* isolated Cl⁰–Au⁰ atom pair, lowest electronic state found, relative to the separate atoms: scalar-relativistic CCSD(T) (remark: not checked against measurements; less sure, as one determinant describes the pair poorly) two-body interaction energy at 0.7 Å separation 625.3 eV
* isolated Ti⁰–Zr⁰ atom pair, lowest electronic state found, relative to the separate atoms: scalar-relativistic PBE0 (remark: not checked against measurements) two-body interaction energy at 1.2 Å separation 43.65 eV, two-body interaction energy at 1.3 Å separation 25.96 eV, two-body interaction energy at 1.4 Å separation 14.61 eV, two-body interaction energy at 1.5 Å separation 7.455 eV, two-body interaction energy at 1.6 Å separation 3.126 eV, two-body interaction energy at 1.8 Å separation -0.882 eV
* V_O point defect at the 180° DW on (010) in o-HfO₂ (Pca2_1), with the tetragonal pattern reversed and the polar layers in register, which is locally Pbca, charge 0, defect at (0.25, 0.75, 0.25) of the non-polar parent's cell, 3-fold O site, one defect per 53 Å² of wall: r²SCAN+rVV10 (remark: not checked against measurements) defect-to-DW binding energy (positive means attraction) 0.013 eV, absolute energy difference between the two domains 0.000 eV
* rhombohedral InGaZnO₄ (R3m) with Ce substituting for 25% of the Ga (3.1×10²¹ dopants per cm³), crystal with Ga and Zn in separate layers, periodic array of neutral dopants, at the undoped r2SCAN lattice, no spin-orbit coupling: LAK on r²SCAN geometries (remark: not checked against measurements; dopant states pin the Fermi level, so the carrier count is an estimate) mean energy of the third-lowest majority-spin Ce f level in the conduction band (above the valence band edge) 5.58 eV, bottom of the third-lowest majority-spin Ce f level in the conduction band (above the valence band edge) 5.52 eV, top of the third-lowest majority-spin Ce f level in the conduction band (above the valence band edge) 5.66 eV, filling of the third-lowest majority-spin Ce f level in the conduction band 0.0 %, share on Ce of the third-lowest majority-spin Ce f level in the conduction band 94 %